Calculated properties

| crystal | space group | theory | result |
|---|---|---|---|
| tetragonal Ca2Pt4InGe3 | P-4m2, tetragonal | DFT (r2SCAN) | elastic constant (C11) 142 GPa; elastic constant (C12) 73.6 GPa; elastic constant (C13) 113 GPa; elastic constant (C33) 176 GPa; elastic constant (C44) 34.7 GPa; elastic constant (C66) 3.4 GPa |
| BaZn2(AsO4)2 | P21/c | DFT (r2SCAN) | elastic constant (C11) 91.6 GPa; elastic constant (C12) 45.8 GPa; elastic constant (C13) 51.6 GPa; elastic constant (C22) 96.3 GPa; elastic constant (C23) 36.3 GPa; elastic constant (C33) 59.8 GPa |
| monoclinic Sr2GeP2 | P21/c, monoclinic | r2SCAN+rVV10 | elastic constant (C46) -6.7 GPa |
| DyMg2Cu9 | P63/mmc | DFT (r2SCAN) | elastic constant (C11) 179 GPa; elastic constant (C12) 82.9 GPa; elastic constant (C13) 76.9 GPa; elastic constant (C33) 192 GPa; elastic constant (C44) 42.7 GPa |